Simulation summary

| Crystal | Space group | System | Method | Remark | Isotropic component of the ¹⁷⁷Hf hyperfine tensor [MHz] | ¹⁷⁷Hf anisotropic hyperfine parameter b (A∥ = a + 2b) [MHz] |
|---|---|---|---|---|---|---|
| monoclinic HfO2 | P21/c | Nb on Hf's site next to a vacancy of O, charge +2, spin 1/2, on the O site with 3 Hf at a mean 2.08 Å, about C1 symmetry, nucleus: Hf with 7 O at 2.04 to 2.27 Å, 3.42 Å from the atom with the most spin | r²SCAN on HSE06 geometries | hardly checked against measurements for such a metal; the isotropic part lacks core polarization | 10.4 | 0.41 |